First-principles data

At the PBEsol level, Ga2NiIr2Zr3Mg (Amm2, no. 38) shows a density of states within about 0.4 eV of the Fermi level of 0.563 states/eV per atom. At the LDA level, Rh3Fe5 (Im-3m, no. 229) shows a magnetic moment of 2.13 μB/atom. At the r2SCAN level, ZnLiRbS2 (I-4m2, no. 119) (remark: doubtful) shows a hole mass (harmonic mean over directions) of 0.868 m_e. According to HSE06, an IrFe2(001) slab (Cmcm, no. 63) (4.0 Å film) (remark: not the ground state; doubtful) has a work function of 4.77 eV. According to PBEsol+D3(BJ), LaCsTe2 (R3m, no. 160) has a computed band gap of 1.68 eV. At the rev-vdW-DF2 level, Ge_B in Sr3B2O6 (R-3c, no. 167) (1 in 8) shows a net spin moment of the cell of 1 μB and a largest spin moment on one atom of 0.266 μB. At the vdW-DF-C09 level, a sheet of Sc2PTe2 (R-3m, no. 166) (1 layer) shows a computed band gap of 0.00 eV. At the r2SCAN level, As substituting for Se (next to 1 Ga and 3 V) in V3CoGaSe8 (R3m) (1 in 16) (remark: doubtful: the average over energy may be far from the value at the Fermi level itself, and can even change the other way) shows a density of states within about 0.4 eV of the Fermi level of 0.263 states/eV per atom and a spin polarisation near the Fermi level of 59.87 %. According to HSE06, the (100) surface of Ir8Rh (I4/mmm) (4.1 Å film) has a computed band gap of 0.00 eV. According to PBEsol, SnCd7S2Se6 (P1, no. 1) has a density of states within about 0.4 eV of the Fermi level of 0.133 states/eV per atom. Experimentally, undoped AlLaO3 (perovskite, R-3c) has a band gap of 5.6 eV. According to HSE06, Pb_Al in rhombohedral perovskite AlLaO3 (12.5% Pb) has a computed widest gap near the Fermi level of 2.799 eV, a computed gap between filled and empty levels of 1.290 eV, a net spin moment of the cell of 1 μB and a largest spin moment on one atom of 0.238 μB. At the MACE-MPA-0+D3(BJ) (machine-learned potential) level, In2Pd4Ti3ZrSb2 (C2, no. 5) shows a volume of 19.6 Å³/atom.